Within DD-RSH-CAM, CsNa2CuO2 (Fmmm) is found to have a median optical excitation energy of 9.623 eV.
Within DFT-HSE06, O$_{8}$ScTa$_{2}$Y (P2, no. 3) is found to have a median optical excitation energy of 10.29 eV and a formation energy referenced to the P2/c phases of YTaO$_{4}$ and ScTaO$_{4}$ of 16.88 meV/atom.
Within DFT-HSE06, ordered Hf$_{0.75}$Zr$_{0.25}$O$_{2}$ (Pm, no. 6) is found to have a median optical excitation energy of 10.04 eV.
NaSbSe2 (C2/m) was studied in LAK, where its median optical excitation energy equals 3.640 eV.
Within DFT-HSE06, LaLuO$_{12}$W$_{3}$ (Cc, no. 9) is found to have a median optical excitation energy of 9.660 eV.
Within mTASK, AlGaGeMgN$_{4}$ (Ima2, no. 46) is found to have a median optical excitation energy of 9.558 eV.
AgLaO$_{8}$Se$_{2}$ (P-3m1, no. 164) was studied in DFT-PBEsol, where its median optical excitation energy equals 7.820 eV.
Within DFT-HSE06, Ga2SSeTe (No. 9) is found to have a median optical excitation energy of 6.146 eV.
Zn3TeSe2 (I212121) was studied in DFT-HSE06, where its median optical excitation energy equals 4.974 eV.
Cu$_{2}$Ga$_{2}$S$_{5}$Zn (Cm, no. 8) was studied in mTASK, where its median optical excitation energy equals 7.197 eV.
NaTePO5 (P-1) was studied in DFT-r2SCAN, where its median optical excitation energy equals 9.200 eV.
YCuMoWO8 (P1) was studied in BEEF-vdW, where its median optical excitation energy equals 5.126 eV.